Calculated properties

formula & space group & system & functional & remark & result \\
\hline
fluorinated monoclinic ZrO2(-111), with 18.0 F per nm² & - & reaction Zr(hfac)* + F* + Hhfac(g) → Zr(hfac)2* + HF(g) at a top Zr atom (originally bonded to 6 F; already out on the surface, 6.4 Å from its lattice site), in a rebuilt form of the surface, 1.33 nm² cell & r²SCAN+rVV10 & not checked against measurements; crowded by its periodic images; the last uptake includes an O atom's return to its site; the surface has many rebuilt forms, and lower ones may exist; the surface is metastable, as it has a lower form & energy of reaction for ligand uptake -0.74 eV \\
wurtzite BeO & - & H$_{i}$, charge +1, atom: Be with 4 O at 1.59 to 1.72 Å and 3 Be at 2.16 Å, 1.8 Å from the defect & r²SCAN ΔSCF & such values missed their lab check, which had only other elements; functionals differ on Be's initial-state shifts & initial-state component of the beryllium 1s XPS chemical shift, referenced to the defect-free host 1.17 eV; screening contribution to the Be 1s binding-energy shift with respect to the pristine crystal -0.04 eV \\
amorphous In2O3 & - & O atom (bonded to 3 In; 3.03 Å from the defect) at an O vacancy (charge 0; the missing O was bonded to 3 In; nearest metals In at 1.9 Å, In at 2.0 Å, In at 2.3 Å, In at 2.5 Å and In at 3.4 Å) & LAK on r²SCAN geometries & such values missed their lab check; a learned potential made the glass; it may ionize in a larger cell; includes a lasting rearrangement of the glass & ¹⁷O C_Q 3.65 MHz \\
first intermediate in the aqueous cleavage of the B-O bond of B(OH)2-OSi(OH)3 (a cluster model of borosilicate glass) by HF & - & no further explicit waters, etchant at 1 mol/L, associative path; at this point: adduct & ωB97M-V/SMD//B3LYP-D4 & - & B–O(leaving group) Wiberg bond index 0.72; IAO charge on the central B atom 0.95 e; intrinsic atomic orbital (IAO) charge of the departing oxygen -0.92 e; Wiberg bond index of the newly formed B–F bond 0.54 \\
c-Si & - & vanadium at an interstitial site adjacent to a gold substitutional, charge -1, spin 3/2, about C3v symmetry, nucleus: Si with 4 Si at 2.36 to 2.43 Å and 1 V at 2.72 Å, 2.72 Å from the atom with the most spin, mean of 3 alike & r²SCAN on HSE06 geometries & sensitive to the k-mesh; the isotropic part lacks core polarization & isotropic hyperfine interaction with the ²⁹Si nucleus 3.82 MHz; ²⁹Si anisotropic hyperfine parameter b (with A∥ = a + 2b) -2.89 MHz \\
monolayer CdCl$_2$ on monolayer SnSe$_2$ in antiparallel AbC BaC stacking & - & stacking written from the bottom layer up, anion sites capitalized, lattice mismatch fully accommodated by strain & rev-vdW-DF2 & not checked against measurements & Δφ (electrostatic potential in vacuum, above minus below) 66.3 mV; interlayer shear mode (SM) frequency for rigid layers 14.9 cm^-1; rigid-layer LBM frequency 28.2 cm^-1 \\
amorphous Ta$_2$O$_5$ surface bearing 4.7 OH groups per nm² & - & reaction O-Zr(NMe2)3* + H2O → O-Zr(NMe2)2(OH)* + HNMe2 (co-reactant's ligand exchange; following O-H* + Zr(NMe2)4 → O-Zr(NMe2)3* + HNMe2; the grafted Zr is bonded to two O and one OH of the surface), surface cell area 1.27 nm² & RPBE//r²SCAN+rVV10 & r2SCAN+rVV10 missed its lab check on barriers; a higher saddle may lie on the way; one patch of a glass that a learned potential made; other bonds change too; the reference surface relaxed to a lower form; the starting fragment isn't quite the equation's & reverse barrier height with respect to the products in their adsorbed state 1.51 eV; overall barrier height, largest energy difference between any state and a later, higher one, counting desorption 0.95 eV \\
ZrAl$_3$ & I4/mmm, no. 139 & cleavage on the (110) plane, D0₂₃-type, split-plane cleavage (one plane shared between both sides), Al termination on both faces & DFT-r2SCAN & r2SCAN probably overstates the clean faces' magnetism; this cut was chosen for its relaxed work, and a flat one may break fewer bonds & largest magnetic moment on any atom after rigid separation by 2.6 Å 0.14 μ_B; largest magnetic moment on any atom after rigid separation by 3.6 Å 0.16 μ_B; maximum atomic moment m$_{max}$ in the large-separation limit of rigid cleavage 0.18 μ_B \\
gaseous Co(SiH3)(CO)3 & - & name: tricarbonyl(silyl)cobalt & binary-encounter-Bethe (BEB) theory on Hartree-Fock orbitals with an ωB97M-V threshold & not checked against measurements; its ionization threshold is unsure & Maxwellian-averaged ionization rate coefficient at an electron temperature of 2 eV 4.2e-16 m³/s \\
amorphous indium-gallium oxide (1:1 In:Ga) & - & random atom, non-defective & LAK ΔSCF on r²SCAN geometries & not checked against measurements; a learned potential made the glass & average O 1s binding energy shift of the 7 O atoms coordinated by 3 In, with respect to the O average in the defect-free film -0.57 eV; O 1s XPS binding energy shift from the oxygen average of the defect-free film, mean of the 6 sites coordinated to 3 In and 1 Ga 0.14 eV; average O 1s binding energy shift of the 3 O atoms coordinated by 4 In, with respect to the O average in the defect-free film -0.03 eV; O 1s XPS binding energy shift from the oxygen average of the defect-free film, mean of the 17 sites coordinated to 1 In and 2 Ga 0.16 eV \\
amorphous indium-zinc oxide (1:5 In:Zn) & - & O atom (bonded to 1 In and 3 Zn; 3.71 Å from the defect) at an O vacancy holding two H (charge +2; as one H on metal and a hydroxyl; the missing O was bonded to 4 Zn; nearest metals Zn at 1.9 Å, Zn at 2.0 Å, Zn at 2.2 Å, Zn at 2.4 Å and Zn at 2.7 Å) & DFT-r2SCAN & not checked against measurements; a learned potential made the glass; without the cell's charged background, about 0.2 eV higher per unit of positive charge; with the core hole its sign may differ & initial-state ΔBE(O 1s) vs. the O mean in the defect-free film 0.14 eV; O 1s BE shift (initial state only, same atom, defective minus pristine) -0.32 eV \\
Si0.5Ge0.5(100)-(2×1), with one H on each dimer atom, then modified (added O: 19.6 per nm²) & - & recoil ejection of H from the surface, kick along the outward normal to the H atom, which has 1 H-O bond to the surface and lies 0.63 Å below the highest atom, 1.22 nm² cell at 0 K & DFT-r2SCAN & - & pre-recoil H–O bond distance between the kicked species and the surface 0.96 Å; Bader partial charge on the recoil hydrogen atom before it is kicked 0.65 e; mean partial charge from Bader analysis on the oxygen attached to it before momentum transfer -1.45 e \\